First-principles data

crystal	symmetry	method	result
L10 MnIr(100) surface	-	r²SCAN	surface energy 2.7 J/m²
monoclinic YSb3Se6	P21/m, no. 11	diffusion Monte Carlo on cohesion (with LDA's fixed nodes)	E_coh (DMC) 3.509 eV/atom
CoNbO4	C2/m	r²SCAN	mean Li half-cell voltage on discharge to 0.05 V 1.33 V; gravimetric Li capacity (0.05 V lower cut-off) 993 mAh/g; volumetric change when discharged against lithium to a 0.05 V cut-off 78 %
orthorhombic Al2GeO5	Cmcm, no. 63	r²SCAN	bulk elastic modulus 217 GPa